Computed values

SiH<sub>2</sub>Cl adsorbate on the Si-terminated (111) surface of CoSi<sub>2</sub> precovered with 3.4 C₂H₅C₅H₄ per nm², periodic surface cell of 1.49 square nanometres / rev-vdW-DF2 (remark: this method missed its lab check on clean surfaces; the layer has a lower arrangement that the search missed) / E<sub>form</sub> (ref. SiH<sub>4</sub>(g), HCl(g), H<sub>2</sub>(g)): -0.93 eV
clean Rh(111), Ta atom (in Cl4Ta; bonded to 4 Cl, and to 3 Rh of the surface) of the adsorbed product of the step TaCl5 → TaCl4* + Cl*, adsorbed at an areal density of 1.01/nm² / PBEsol ΔSCF on r2SCAN+rVV10 geometries (remark: its lab check passed, but had no case like this; its calibration, in a metal, may not carry over; the product may have lower forms; less sure for a transition metal in a compound) / Ta 4f7/2 core-level binding energy relative to E<sub>F</sub> (calibrated against one experimental peak): 24.06 eV
hydroxylated α-Al2O3(0001), with 15.3 bridging OH per nm², reaction O-H* + LaCp3 → O-La(C5H5)2* + CpH (first ligand exchange), 1.37 nm² cell / rev-vdW-DF2//r2SCAN+rVV10 (remark: r2SCAN+rVV10 missed its lab check on barriers) / activation energy from the adsorbed state: 1.33 eV / transition-state energy relative to the separated reactants: 0.04 eV / ΔE‡_rev (adsorbed products → TS): 1.02 eV / overall activation energy (maximum energy increase from any state to any later state, including desorption): 1.33 eV
Sn substituting for Cu at the coincidence interface of Al-terminated θ-CuAl<sub>2</sub>(001) with TiN(001), area per solute 0.72 nm², supercell with 1:4 surface cells, rotation angle 0°, in-plane strains in TiN of 0.3% and 0.3% / DFT-PBEsol (remark: the same calculation in r2SCAN missed its lab check; an idealized interface, with no sites tried inside the TiN) / Rice-Wang embrittlement energy per solute atom, signed negative for embrittlers and positive for cohesion enhancers, solute ending up on the TiN fracture surface: -0.30 eV
dissociation of adsorbed Ti(CH<sub>3</sub>)Cl<sub>3</sub> into adsorbed TiCl<sub>3</sub> and CH<sub>3</sub> on Al-terminated Al<sub>3</sub>Ti(110) with 17.1 preadsorbed H atoms per nm², periodic surface cell of 1.4 square nanometres / harmonic transition-state theory on rev-vdW-DF2 (remark: this method missed its lab check on clean surfaces' barriers; the saddle has no imaginary mode on a rigid slab; the layer rearranges into a higher form than its reference, and a lower one may exist; the search may have missed a lower arrangement of the layer; may be too fast, as any rise to the separated fragments isn't counted) / log₁₀ of the forward rate constant k<sub>f</sub> (s⁻¹) at 200 °C: 10.0 / log₁₀ of the forward rate constant k<sub>f</sub> (s⁻¹) at 300 °C: 10.4 / log₁₀ of the forward rate constant k<sub>f</sub> (s⁻¹) at 400 °C: 10.6
wurtzite AlN alloyed with Mg and Hf at 8.33% and 8.33% of the cation sites, respectively, (0001) film, +1% biaxial strain, one Al<sub>40</sub>Mg<sub>4</sub>Hf<sub>4</sub>N<sub>48</sub> SQS, lowest-barrier unconstrained switching path found, 48 f.u. / r2SCAN+rVV10 / V<sub>TS</sub> per cation: 22.08 Å³ / axial ratio c/a at the transition state: 1.552 / computed E<sub>gap</sub> (at the transition state): 2.91 eV
nitrogen substituting for oxygen near the interface of amorphous Al<sub>2</sub>O<sub>3</sub> on amorphous InGaZn<sub>4</sub>O<sub>7</sub>, a-InGaZn<sub>4</sub>O<sub>7</sub> side, 1.0 Å from interface 1, local coordination 1 Al + 2 Ga + 1 Zn / DFT-HSE06 (remark: one site in one model; a nearby site is lower; a lower state of another sort isn't counted; includes a wider rearrangement of the stack; not converged with the cell's size; an unsure charge correction; this method missed its lab check) / spacing of the (q/q−1) and (q+1/q) charge transition levels, U_eff = ε(q/q−1) − ε(q+1/q), at q = +4: -0.45 eV
amorphous-phase Ga<sub>2</sub>O<sub>3</sub>, Ga atom (bonded to 4 O; 3.15 Å from the defect) at an O vacancy (charge +2; the missing O was bonded to 3 Ga; nearest metals Ga at 1.9 Å, Ga at 1.9 Å, Ga at 2.0 Å, Ga at 3.1 Å and Ga at 3.2 Å) / LAK on r2SCAN geometries (remark: such values missed their lab check; a learned potential made the glass) / ⁷¹Ga C_Q: 13.9 MHz
dissociation of adsorbed Si(CH<sub>3</sub>)<sub>3</sub> into adsorbed Si(CH<sub>3</sub>)<sub>2</sub> and CH<sub>3</sub> on Al/Cu-terminated η2-CuAl(001) (axis setting b < c < a) / rev-vdW-DF2 (remark: not checked against measurements) / energy change of the surface reaction, each species adsorbed on its own: -0.08 eV
a-Ta<sub>2</sub>O<sub>5</sub> with OH coverage of 4.7 nm⁻², surface O atom (bonded to H and Ta, and to Ta of the adsorbate; level with the adsorbate-free surface's top heavy atom) beside the adsorbed product of the step O-H* + Ta(NMe2)5 → O-Ta(NMe2)4* + HNMe2, adsorbed at an areal density of 0.79/nm² / PBEsol ΔSCF on r2SCAN+rVV10 geometries (remark: its lab check passed, but had no case like this; one small patch, and a learned potential made the glass; the surface is metastable, as it has a lower form; the product may have lower forms) / O 1s core-level binding energy (CLBE, from the surface's pre-adsorption vacuum level, aligned to one measured peak): 536.59 eV / oxygen 1s core-electron binding energy shift (ΔCEBE) from the same level in the substrate: 1.25 eV
a-In–Ga–Zn–O with cation ratio In:Ga:Zn = 1:2:1, Ga atom (bonded to 4 O at 1.82 to 1.88 Å) (the lower in coupling of 2 such), sample 8, generated by quenching, no defect introduced / LAK on r2SCAN geometries (remark: such values missed their lab check; a learned potential made the glass) / ⁷¹Ga C_Q: 13.3 MHz
Sc,P co-doped antipolar orthorhombic Pbca Hf<sub>0.5</sub>Zr<sub>0.5</sub>O<sub>2</sub> with 6.25% Sc and 6.25% P on the cation sites, fully relaxed Hf<sub>14</sub>Zr<sub>14</sub>Sc<sub>2</sub>P<sub>2</sub>O<sub>64</sub> supercell, one special quasi-random structure / DFT (LDA) (remark: not checked against measurements) / shortest axis of the pseudocubic unit cell: 4.984 Å / intermediate pseudocubic lattice parameter: 5.032 Å / maximum pseudocubic lattice parameter: 5.159 Å
gas-phase ion-pair formation e⁻ + ZrCl2(NMe2)2 → ZrCl2(NMe2)⁻ + NMe2⁺ (rearranged) + e⁻ / ωB97M-V//ωB97X-D3(BJ) (remark: not checked against measurements) / thermochemical threshold at 0 K: 8.71 eV
Ge(100)-(2×1), with one Br on each dimer atom, etch step (*Ge)GeBr3 + HCl(g) → *GeH + GeBr3Cl(g) (HCl breaking the last Ge-Ge back bond; once the site has reacted with 2 Br2), 1.28 nm² cell / r2SCAN+rVV10 (remark: includes the strain of a crowded layer; other bonds change too; the saddle covers only a later part of the step) / dipole change Δμ per cell along the outward surface normal (TS minus starting surface): 0.14 e Å / Hirshfeld charge on the reacting Cl atom at the transition state: -0.12 e / Hirshfeld charge on the reacting H atom at the transition state: -0.01 e
reaction chd* → cyclo[CH2CHCHCHCHCH]* + H* on Ru(0001) precovered with 11.8 H per nm², 1.02 nm² cell, chd: 1,3-cyclohexadiene / harmonic transition-state theory on rev-vdW-DF2 (remark: this method missed its lab check on clean surfaces' barriers; any barrier to entering the layer is left out; may be too fast, as any rise to the separated fragments isn't counted) / log10 of the reactive sticking coefficient at 300 °C, neglecting site blocking by the layer: 0.0
MoF<sub>6</sub>(ads) → MoF<sub>5</sub>(ads) + F(ads) on tetragonal MoSi<sub>2</sub>(112) (Si termination, F precoverage 7.3 nm⁻²), periodic surface cell of 1.24 square nanometres / harmonic transition-state theory on optB88-vdW//rev-vdW-DF2 (remark: the same calculation in rev-vdW-DF2 missed its lab check on clean surfaces' barriers; the surface itself rearranges; the layer rearranges into a higher form than its reference, and a lower one may exist; may include a further rebuilding of the surface; the saddle is mainly another motion than the bond's breaking; may be too fast, as any rise to the separated fragments isn't counted) / log₁₀ of the forward rate constant k<sub>f</sub> (s⁻¹) at 200 °C: 8.3 / log₁₀ of the forward rate constant k<sub>f</sub> (s⁻¹) at 300 °C: 9.0 / log₁₀ of the forward rate constant k<sub>f</sub> (s⁻¹) at 400 °C: 9.6
the aqueous reaction H2O2 + Si(OH)3(OGeF3) → GeF3(OOH) + Si(OH)4, undissociated molecules at 1 mol/L in pure water, no explicit solvent / LC-ωPBE-D3(BJ)/SMD//B3LYP-D4 (remark: checked against only a few measurements) / ΔG of reaction (25 °C): 30.2 kJ/mol
amorphous SiO2 with 4.1 OH per nm², band of the Hf-N stretch of N bonded to two C and Hf (mixed with the skeletal bend at N bonded to two C and Hf; N-C stretch of CH2 bonded to C and N; the lower in wavenumber of 2 such; 2 modes per cell) at the reacting site before the step O-H* + O-Hf(NEtMe)3* → (O)2Hf(NEtMe)2* + HNEtMe (earlier: Hf(NEtMe)4 binds at O-H and loses NEtMe as HNEtMe), 1.5 nm² cell / r2SCAN+rVV10 (remark: such values missed their lab check in r2SCAN+rVV10; one small patch, and a learned potential made the glass) / harmonic frequency ω of the band's lowest-frequency mode: 513 cm⁻¹ / harmonic wavenumber of the highest mode in the band: 524 cm⁻¹
perovskite-phase CaTiO<sub>3</sub> with 1 zinc substituted for titanium and 1 oxygen vacancy for every 8 formula units, most stable configuration found, fully relaxed, P1 symmetry, pseudocubic a ≤ b ≤ c, clamped single-domain values at 0 K / r2SCAN+rVV10 with PBEsol's Born charges and ε∞ (remark: this method missed its lab check; the cell is polar, so this may be a frozen ferroelectric's response; r2SCAN+rVV10 overestimates undoped CaTiO3's permittivity) / isotropic average of the static dielectric tensor: 121 / static dielectric constant ε<sub>0</sub> in the a direction: 106 / static permittivity ε<sub>b</sub>: 133 / static dielectric tensor component ε<sub>cc</sub>: 124
HNMe2 adsorbed on bare amorphous HfO2, coverage 0.84 × 10¹⁴ cm⁻², molecular state / r2SCAN+rVV10 (remark: one small patch, and a learned potential made the glass) / distortion energy of the surface on adsorption: 0.30 eV / molecular deformation energy on adsorption: 0.04 eV / E<sub>int</sub> between the deformed adsorbate and surface: -2.37 eV / nonlocal dispersion contribution to the adsorption energy: -0.31 eV
tantalum at the coincidence-lattice interface of iridium (111) with the oxygen-terminated (0001) face of α-quartz SiO<sub>2</sub>, most compressed Ir site substituted (one solute per 0.83 nm²), 13:4 commensurate cells, misorientation 13.9°, SiO<sub>2</sub> strains -0.4% and -0.4% / DFT-r2SCAN (remark: not checked against measurements; an idealized interface, with no sites tried inside the SiO2; the partner has distorted; may depend strongly on the coverage) / solute segregation energy, referenced to a substitutional site in bulk Ir (negative values favour segregation): -1.19 eV
m-phase HfO<sub>2</sub>(010) film between TiN(001) contacts with 3.7 added oxygen atoms per square nanometer, added N atom (bonded to 1 Ti at 1.84 Å and 3 Hf at 2.18 to 2.63 Å; 2.1 Å into the monoclinic HfO2(010) from the electrode's outer plane) at N on O's site (2.1 Å into the monoclinic HfO2(010) from the electrode's outer plane) in a stack / r2SCAN ΔSCF (remark: atoms' shifts narrowly missed their lab check; one small model of the interface) / N 1s BE (vs. E<sub>F</sub>, calibrated to one measured line): 395.86 eV / N 1s core-electron binding energy (CEBE) minus its mean inside the electrode without the defect: -1.30 eV
non-polar orthorhombic (Pbcn) Hf0.5Zr0.5O2 with Sc on 9.38% of the cation sites and V on 9.38% of the cation sites, stress-free, one quasi-random Hf13Zr13Sc3V3O64 cell / HSE06 on r2SCAN+rVV10 geometries (remark: not checked against measurements) / E<sub>HOMO</sub> − E<sub>HOMO</sub>(polar Pca2_1 phase), anion-aligned: -0.24 eV / anion-aligned conduction band edge, with the polar Pca21 phase's conduction band edge as zero: 0.35 eV
Zr substituting for one Co atom at a depth of 2.1 Å in Al/Co-terminated CoAl(110) / rev-vdW-DF2 (remark: this method missed its lab check on pure metals) / ΔE for host + Zr(s) → host with Zr replacing one Co + Co(s, ferromagnetic): 1.16 eV / segregation energy E<sub>seg</sub> with respect to the same type of site at a depth of 4.1 Å (negative if this site is favoured): -1.60 eV